First-principles data

1. a-GaZnO (Ga:Zn = 2:1), Ga atom (bonded to 4 O; 2.52 Å from the defect) at interstitial H (charge -1; as a hydroxyl; nearest metals Ga at 2.5 Å, Ga at 2.5 Å, Zn at 2.9 Å, Ga at 3.0 Å and Ga at 3.2 Å): r²SCAN (remark: such values missed their lab check; a learned potential made the glass; metals trap two of the electrons, and in HSE06 such forms are almost never as stable as charge +1; includes a lasting rearrangement of the glass; the sign means little, as η is near 1) ⁷¹Ga C_Q 14.6 MHz, electric-field-gradient (EFG) asymmetry η 0.91